Simulation summary

compound	symmetry	case	method	remark	E_f [eV]
Sr₂Mg₃GaSn₄	P4̄m2, no. 115	neutral B interstitial (Bᵢ), 30-atom simulation cell, with respect to the elemental phases	r2SCAN meta-GGA	-	2.26
CdHg2Zn2Te5	Cm	neutral Te vacancy (site 4 of 5), 30-atom cell, from the pure elements	HSE06 hybrid DFT	doubtful: it includes the strain energy of another functional's geometry	1.93
V₃PdCu	I4mm, no. 107	neutral Cu antisite on the Pd site (Cu_Pd), 25-atom simulation cell, with respect to the elemental phases	BEEF-vdW	doubtful: it includes the strain energy of another functional's geometry	0.55
TiFePt₂	P4/mmm, no. 123	neutral Pt vacancy (V_Pt), 32-atom simulation cell, with respect to the elemental phases	DFT (PBEsol)	doubtful	3.13
RbPbAs	P6₃mc, no. 186	neutral Rb vacancy (V_Rb), 24-atom simulation cell, with respect to the elemental phases	DFT (PBEsol)	-	1.77
PdNb₂S₆	C2/m, no. 12	neutral H interstitial (Hᵢ), 27-atom simulation cell, with respect to the elemental phases	r²SCAN+rVV10	-	0.04
InGaAl₂Sb₄	P4̄2m, no. 111	neutral native Sb interstitial (Sbᵢ), 32-atom simulation cell, with respect to the elemental phases	DFT (PBEsol)	doubtful: the cell, or its vacuum, may be too small for this result	0.95
YIrZn	P31m, no. 157	neutral native Y interstitial (Yᵢ), 27-atom simulation cell, with respect to the elemental phases	DFT (PBEsol)	doubtful: a label or description may not fit the structure that was computed	2.27
HfAuAl	F4̄3m, no. 216	neutral Al antisite on the Au site (Al_Au), 48-atom simulation cell, with respect to the elemental phases	WC	doubtful: it includes the strain energy of another functional's geometry	2.70
SnSiGe2	P3m1	neutral Ge vacancy (next to 1 Si and 3 Sn), 32-atom cell, from the pure elements	DFT-LDA	doubtful: it includes the strain energy of another functional's geometry	1.53
Cd4SSe3	Pm	neutral Cd interstitial, 32-atom cell, from the pure elements	HSE06 hybrid DFT	doubtful: it includes the strain energy of another functional's geometry	2.32
Sb2SnSe5	P1	neutral Se vacancy (site 1 of 5), 32-atom cell, from the pure elements	mBEEF	doubtful: it includes the strain energy of another functional's geometry	1.01